Computed values

DFT (r2SCAN) gives an O atom (bonded to 2 In and 1 Ga; 3.90 Å from the defect) at an O vacancy holding two H (charge +2; as one H on metal and a hydroxyl; the missing O was bonded to 1 In, 1 Ga and 1 Zn; nearest metals Ga at 1.8 Å, In at 2.1 Å, Zn at 2.6 Å, Ga at 3.1 Å and Zn at 3.8 Å) in low-density non-crystalline InGaZnO4 (mass density 4.75 g/cm³) (remark: such values missed their lab check; a learned potential made the glass) a C_Q (e²qQ/h) of ¹⁷O of 5.87 MHz and a quadrupole asymmetry parameter η of 0.12.